Calculated properties

formula	space group	system	method	remark	E_form [eV]
Sr2Pb2O3S	No. 42	neutral Vac_O (site 1 of 2), supercell size: 32 atoms, reference: pure elements	SevenNet-0 (machine-learned potential)	doubtful: it includes the strain energy of another functional's geometry	2.9
intermetallic KNa4Ba	No. 187	neutral Ba_Na (site 3 of 3), supercell size: 36 atoms, reference: pure elements	PET-OMAD-S (machine-learned potential)	-	0.4
tantalum tungsten selenide TaWSe4	No. 187	neutral Vac_Se (next to 3 W), supercell size: 24 atoms, reference: pure elements	PET-OMAD-S (machine-learned potential)	doubtful: it includes the strain energy of another functional's geometry	3.6
hafnium titanium carbide Hf2TiC3	No. 164	neutral Vac_Ti, supercell size: 24 atoms, reference: pure elements	PET-MAD-S 1.6 (machine-learned potential)	-	9.5
ordered GeS0.5Te0.5	No. 8	neutral Vac_Te, 36-atom supercell under -2% (100) biaxial strain ({0001} of the parent hexagonal lattice), pure-element chemical potentials	GGA-PBEsol	-	2.1
2H-WSe2	No. 194	neutral Cu_i, 24-atom supercell, Se-rich conditions	r2SCAN+rVV10	doubtful: it includes the strain energy of another functional's geometry	2.2
Sc3Al2N5	R-3m	neutral N vacancy (site 3 of 3), 40-atom cell, from the pure elements	SevenNet-l3i5 (machine-learned potential)	-	3.6
ordered TiGa0.5Al0.5	No. 47	neutral Vac_Ti, supercell size: 32 atoms, reference: pure elements	PET-MAD-S 1.6 (machine-learned potential)	-	1.9
ordered In0.5Ga0.25Al0.25P	No. 82	neutral Vac_In (site 1 of 2), supercell size: 32 atoms, reference: pure elements	GGA-PBEsol	-	4.2
magnesium manganese fluoride MgMnF4	No. 65	neutral Mg_Mn, supercell size: 24 atoms, reference: pure elements	GGA-PBE	-	-3.5
Mo2STe3	P3m1	neutral S vacancy, 24-atom cell, from the pure elements	GGA-PBEsol	doubtful: it includes the strain energy of another functional's geometry	3.5
pyrite-type SiP2	-	neutral Si_P, 24-atom supercell, P-rich conditions	PBEsol+D3(BJ)	doubtful: it includes the strain energy of another functional's geometry	1.7
intermetallic MnCoPt3Ni3	No. 115	neutral Pt_Ni (next to 2 Co, 2 Mn, 2 Ni and 6 Pt), supercell size: 32 atoms, reference: pure elements	MACE-MPA-0 (machine-learned potential)	-	0.0
In4Al3P5As2	No. 8	neutral P_As (next to 1 Al and 3 In), supercell size: 42 atoms, reference: pure elements	GGA-PBEsol	-	-0.2
intermetallic TiAl2	No. 63	neutral Vac_Al (next to 6 Al and 6 Ti), 36-atom supercell, Ti-rich conditions	GGA-PBEsol	-	1.8
α-SrSi2	-	neutral Vac_Sr, 24-atom supercell, Sr-rich conditions	r²SCAN	-	2.8
ordered Ba0.5Sr0.5TiO3	No. 160	neutral Vac_Ti (site 2 of 2), supercell size: 30 atoms, reference: pure elements	WC	doubtful: it includes the strain energy of another functional's geometry	15.0
Ru	No. 225	neutral Ru_i, supercell size: 27 atoms, reference: pure elements	GFN1-xTB (tight binding)	-	6.8
ordered ZnSi0.5Ge0.5As2	No. 82	neutral Vac_Zn (site 1 of 2), supercell size: 40 atoms, reference: pure elements	PET-MAD-S 1.6+D3(BJ) (machine-learned potential)	-	2.0
ordered ZnSe0.5Te0.5	No. 160	neutral Te_Se, +0.5% biaxial strain in the (0001) plane (cubic {111}), 28-atom supercell, referenced to the pure elements	GGA-PBEsol	-	0.4
Hg4TiGeSe8	No. 5	neutral Vac_Se (site 3 of 4), supercell size: 28 atoms, reference: pure elements	GGA-PBEsol	-	1.6
AlSi2TaO8	No. 119	neutral Vac_Si (site 2 of 2), supercell size: 24 atoms, reference: pure elements	LAK	doubtful: it includes the strain energy of another functional's geometry	11.7
ordered Si0.5Sn0.5	No. 44	neutral Vac_Sn (site 1 of 3), 30-atom supercell, Si-rich conditions	r2SCAN+rVV10	doubtful: it includes the strain energy of another functional's geometry	1.5
CdCl2-type CdBr2	-	neutral O_i, 36-atom supercell, Br-rich conditions	r2SCAN+D3(BJ)	doubtful: it includes the strain energy of another functional's geometry	0.7
ordered Sn0.5Ge0.25Si0.25O2	No. 35	neutral Vac_O (site 4 of 4), supercell size: 24 atoms, reference: pure elements	SevenNet-l3i5 (machine-learned potential)	-	3.8
scandium yttrium nitride Sc4YN5	No. 12	neutral Vac_Y, supercell size: 50 atoms, reference: pure elements	optB88-vdW	doubtful: it includes the strain energy of another functional's geometry	8.5
scandium indium aluminum nitride Sc2InAl3N6	No. 8	neutral Vac_N (next to 2 Al, 2 In and 2 Sc), supercell size: 36 atoms, reference: pure elements	LDA	doubtful: it includes the strain energy of another functional's geometry	3.3
TaW2N3	P-6m2	neutral N interstitial, 24-atom cell, from the pure elements	r²SCAN	doubtful: it includes the strain energy of another functional's geometry	3.1
tantalum tungsten molybdenum nitride TaW2MoN4	No. 156	neutral Vac_Ta, supercell size: 32 atoms, reference: pure elements	GGA-PBEsol	-	0.8
cubic CsHgCl3	Pm-3m	neutral Cs interstitial, 40-atom cell, from the pure elements	GGA-PBEsol	doubtful	-1.6
ordered Cs0.5Li0.5Br	No. 129	neutral Vac_Li, supercell size: 32 atoms, reference: pure elements	r²SCAN	doubtful: it includes the strain energy of another functional's geometry	4.3
ordered Ga0.75Al0.25As	No. 156	neutral Vac_As (site 4 of 4), supercell size: 32 atoms, reference: pure elements	rev-vdW-DF2	doubtful: it includes the strain energy of another functional's geometry	2.7